First-principles data

## polar orthorhombic hafnium oxide in Pca2₁, Ti-F pair (Ti_Hf–F_O), charge +2, spin 1/2, on the O site with 3 Hf at a mean 2.10 Å, about C1 symmetry, nucleus: Ti with 6 O at 1.88 to 2.10 Å and 1 F at 2.47 Å, part of the defect, 2.1 Å from the atom with the most spin
PBEsol on HSE06 geometries results
remark: transition-metal guests' couplings missed their lab check; the electron may be partly the host's own; the orbital term is left out, and may be large
dipolar hyperfine constant T for ⁴⁷Ti (A∥ = a_iso + 2T): 0.17 MHz

## the reaction (CH3)2NNH2* → N(CH3)2* + NH2* on Mo(110) precovered with 2.3 acac per nm², 1.75 nm² cell, acac: acetylacetonate
rev-vdW-DF2 results
remark: the layer has a lower arrangement that the search missed
breaking N–N bond length in the transition state: 1.84 angstrom
modulus of the imaginary harmonic frequency of the transition structure on a rigid slab: 507 cm-1
net Bader charge of the adsorbate at the transition state: -0.19 e
ZPE correction to the forward barrier: -0.11 eV

## AlN(0001), with three F for every four top Al atoms, surface Al atom (bonded to 3 N, and to C of the adsorbate; 1.6 Å below the adsorbate-free surface's top heavy atom) beside reacted InMe3 (split into C2H6In (on Al and F) and CH3 (on Al)), coverage 1.00 per nm²
PBEsol ΔSCF on r2SCAN+rVV10 geometries results
remark: its lab check passed, but had no case like this; the slab has an unscreened polarization field; the slab's own field lowers the top's lines by roughly 0.55 eV against the substrate's; other products may be lower
ΔE_B(Al 2p3/2) relative to the substrate line: -0.85 eV

## amorphous mixed oxide of indium, gallium and zinc in the atomic proportions 1:4:1, Ga atom (bonded to 4 O at 1.80 to 1.90 Å) (the higher in coupling of 2 such), defect-free, quenched sample 8
LAK on r2SCAN geometries results
remark: such values missed their lab check; a learned potential made the glass
⁷¹Ga NMR quadrupolar coupling parameter C_Q: 25.3 MHz

## amorphous In-Ga oxide (In:Ga = 1:1), O atom (neighbours Ga at 1.79 Å (which has 4 O), In at 2.11 Å (5 O), In at 2.12 Å (6 O)), defect-free, quenched sample 5, 1 eV broadening, energy scale calibrated to ZnO's measured peak
r2SCAN with a full core hole results
remark: such values missed their lab check; a learned potential made the glass
X-ray absorption onset E_onset at the O K edge (0.25 Mb criterion): 531.93 eV
intensity-weighted mean energy of the O K-edge absorption (528–548 eV): 538.47 eV
O K-edge XANES peak energy (peak 1 of 3): 533.7 eV
energy of the 2nd of 3 peaks in the O K-edge XANES: 536.9 eV
position of the 3rd of 3 oxygen K-edge X-ray absorption peaks: 541.4 eV

## an adlayer of tmeda on Al-terminated NiAl(100), 1.49 nm² cell, tmeda: tetramethylethylenediamine
optB88-vdW//rev-vdW-DF2 results
remark: not checked against measurements; lies above a mixture of thinner and denser layers in rev-vdW-DF2
average chemisorption or physisorption energy per adsorbate at 2.0 per nm², negative if bound: -1.39 eV

## aqueous [TiCl2(OH)3(H2O)]²⁻, distorted octahedral, doublet
B3LYP-D4/C-PCM with no outer waters results
max. harmonic vib. freq.: 3812 cm-1

## interstitial O near the interfaces of Hf₀.₅Zr₀.₅O₂ over SiO₂ on Si(001), 0.1 Å into the Si from interface 4, the lower (001) face of Si against SiO2, bonded to 2 Si at charge 0, bonded to 2 Si at charge -2, Fermi level at the VBM of Si, against O2 molecules
HISS results
remark: one site in one model; the defect moves or rebonds away from this site; not checked against measurements
ΔH_f (q = 0): -4.51 eV

## 4H-silicon carbide, Ga-C pair (Ga_Si–C_Si), 4H polytype, charge 0, spin 1/2, on the hexagonal site of Si and the quasi-cubic site of Si, about Cs symmetry, nucleus: Ga with 4 C at 1.97 to 2.20 Å, part of the defect, 2.2 Å from the atom with the most spin
r2SCAN on HSE06 geometries results
remark: the isotropic part lacks core polarization; in a test radical the isotropic part was over 25% off the all-electron value
⁶⁹Ga isotropic hyperfine coupling: -149 MHz
⁶⁹Ga anisotropic hyperfine parameter b (A∥ = a + 2b): 29.2 MHz

## O_i near the amorphous-Al₂O₃/β-Ga₂O₃(2̄01) heterointerface, 4.2 Å into the β-Ga2O3 from interface 1, bonded to 2 O at charge +2, bonded to 3 Ga at charge -2
HISS results
remark: one site in one model; a metastable level in HSE06; the same calculation in HSE06 missed its lab check
E(0/-1) − E_V(β-Ga₂O₃): 4.31 eV

## gaseous TaPhF4, name: tetrafluoro(phenyl)tantalum
binary-encounter-Bethe (BEB) theory on G0W0 levels//ωB97X-D3(BJ) results
remark: not checked against measurements
electron-impact TICS at 70 eV: 21.2 Å²
electron-impact TICS at 100 eV: 21.5 Å²
electron-impact TICS at 200 eV: 18.1 Å²
electron-impact TICS at 500 eV: 11.2 Å²
electron-impact TICS at 1000 eV: 6.97 Å²

## W(110) with 0.9 Cl per nm² on its terrace, etch step *WO + *Cl → WOCl(g) (the W is an adatom, and takes Cl from the terrace), 1.13 nm² cell
r2SCAN+rVV10 results
remark: not checked against measurements; a higher saddle may lie on the way; the saddle may be that of another motion
activation barrier: 0.23 eV
E_a,rev (from the adsorbed products): 0.80 eV

## GeO₂(110) (rutile, initially clean) following 1:2 O-to-Cl exchange of 3.7 O/nm², 1.07 nm² cell
r2SCAN+rVV10 results
remark: sensitive to the slab's thickness
initial mean Bader charge of surface Ge later bonded to 1 added Cl: 2.54 e
mean atoms-in-molecules (AIM) Bader charge after the modification for surface Ge having 1 added Cl in its coordination shell: 2.48 e
average initial length of the Ge–O back bonds left unbroken by the modification, for surface Ge atoms that bond to 1 added Cl: 1.893 angstrom
mean bond distance from surface Ge carrying 1 added Cl to its back-bonded O neighbors, intact bonds, after modification: 1.903 angstrom

## In_3 cluster on the clean W-terminated WC(0001) surface, lowest form found, unreacted with the surface
RPBE results
remark: the same calculation in r2SCAN+rVV10 missed its lab check
−E_form per atom of the adsorbed cluster, relative to isolated adatoms (positive = stable): 0.22 eV
detachment energy of one atom to an isolated adatom: 0.45 eV
mean adsorption energy per atom relative to free atoms (positive = exothermic): 2.52 eV

## amorphous Ga-Zn oxide (Ga:Zn = 1:1), O atom (bonded to 3 Zn; 3.30 Å from the defect) at an O vacancy holding two H (charge +2; as one H on metal and a hydroxyl; the missing O was bonded to 1 Ga and 2 Zn; nearest metals Ga at 1.7 Å, Zn at 2.1 Å, Zn at 2.1 Å, Zn at 2.9 Å and Zn at 3.8 Å)
LAK on r2SCAN geometries results
remark: such values missed their lab check; a learned potential made the glass
¹⁷O quadrupolar coupling constant C_Q: 5.21 MHz

## 2H-molybdenum disulfide, Ca substitutional on Mo (Ca_Mo)
HSE06 hybrid DFT results
remark: the carriers may be the host's own
(−/2−) double acceptor level below the conduction band: 0.57 eV

## amorphous Ir₄₅Ta₅₅ with one Ir atom replaced by Ta, mean over sites
r2SCAN meta-GGA results
remark: a learned potential made the glass
net atomic charge of Ta from Bader analysis: 0.85 e
volume enclosed by the zero-flux surfaces around Ta: 14.4 Å3
magnetic moment of Ta: 0 μB
NN distance around Ta: 2.58 angstrom

## H-covered diamond(001)-2×1, neutral Al atom on C's site, 1.01 nm² cell
HSE06-D3(BJ)//r2SCAN+rVV10 results
remark: r2SCAN+rVV10 missed its lab check; includes a rearrangement of the surface
layer-9-to-top-layer segregation energy, negative values favour segregation: -5.16 eV
E_seg, 9th → 3rd layer, under a dimer row (negative if favorable): -0.58 eV

## hexagonal La2O3 in P-3m1, Sb on La's site, net spin 1 μB at charge -1 and 0 μB at charge -2, in a metastable form at charge -2
HSE06 hybrid DFT results
remark: one charge is never the lowest (negative U)
(−/2−) double acceptor level above the valence band: 3.71 eV
(−/2−) double acceptor level below the conduction band: 1.53 eV

## splitting of adsorbed MoCl₅ into adsorbed MoCl₄ and one Cl adatom on the Si-terminated (112) face of tetragonal MoSi₂ precovered with chlorine at an areal density of 4.8 atoms/nm², 1.24 nm² cell
r2SCAN+rVV10//rev-vdW-DF2 results
remark: the same calculation in rev-vdW-DF2 missed its lab check on clean surfaces' barriers; the surface itself rearranges; the layer rearranges into a higher form than its reference, and a lower one may exist
saddle-point energy with respect to the gaseous reactant: -1.02 eV
transition-state energy relative to that on the clean surface, both referenced to the gas phase: 2.77 eV

## Al₃V (vanadium trialuminide) in I4/mmm, disorder due to antisite defects, D022 structure, long-range order parameter 0.75, where 1 is ordered and 0 random, begun with parallel moments, atoms at rest, averaged over directions, two spin channels in parallel
r2SCAN + Kubo-Greenwood on PBEsol geometries results
remark: not checked against measurements; spin mixing could raise it; unreliable and perhaps mostly an artifact, as the method gives even the perfect crystal a sizable resistivity; the host has few or slow carriers, so it may be off severalfold; some moments ended antiparallel, which may not be the lowest order; this functional tends to overestimate metals' moments
residual resistivity ρ_0: 275 μΩ cm

## bare Rh(111), W atom (bonded to 5 Cl, and to 3 Rh of the surface) of intact adsorbed WCl5, coverage 1.01 per nm²
r2SCAN+rVV10 results
remark: includes a rearrangement of the slab; may be in another magnetic state; at best metastable, as a reacted form is lower
d_min(W–Cl): 2.33 angstrom
longest W–Cl bond: 2.55 angstrom
length of the shortest bond from tungsten to surface rhodium: 2.44 angstrom
d_max(W–Rh_surf): 2.78 angstrom
height above the topmost non-hydrogen atom of the adsorbate-free surface: 2.2 angstrom

## Ta₂N (ditantalum nitride) in P3̄1m, vacancy-assisted Mg migration, on Ta's site, paired with a vacancy of Ta
r2SCAN meta-GGA results
Bader charge of Mg in the lowest-energy configuration: 1.61 e
Mg magnetic moment in the lowest-energy configuration: 0 μB
defect relaxation volume in the ground state: -4.4 Å3
shortest Mg-N distance in the lowest-energy state: 2.17 angstrom

## Si nitride Si-N scission by H₃PO₄ (Si(NH₂)₂(OH)-NHSiH₃ cluster, aqueous phase), 3 further explicit waters, etchant at 1 mol/L, associative path
ωB97M-V/SMD//B3LYP-D4 results
remark: this method missed its lab check; probably overstates the barrier, as another protonated group would leave first; ωB97M-V's Si-N barriers are far below those from measured etch rates
zero-point energy contribution to the Gibbs free energy of activation at 25 °C: -10.0 kJ mol⁻¹
thermal enthalpy contribution to ΔG‡ at 25 °C: -4.1 kJ mol⁻¹
ΔG‡ − ΔH‡ at 25 °C (entropic term, −TΔS‡): 9.6 kJ mol⁻¹